Calculated properties

Crystal & Space group & Case & Method & Distance between the Zr-N neighbours that the load stretches most (at 12.5% tensile strain) [Å] & Distance between the Zr-N neighbours that the load stretches most (at 15% tensile strain) [Å] & Distance between the Zr-N neighbours that the load stretches most (at 17.5% tensile strain) [Å] & Distance between the Zr-N neighbours that the load stretches most (at 20% tensile strain) [Å] \\
\hline
N1 Zr1 & Fm$\bar{3}$m & under [110] uniaxial tensile stress & r2SCAN meta-GGA & 2.402 & 2.429 & 2.456 & 2.484 \\